Computed values

- CrNb2CN2 (#44), (010) face, 6.5 Å film: LDA (remark: doubtful: it includes the strain energy of another functional's geometry) surface energy 1.86 J/m²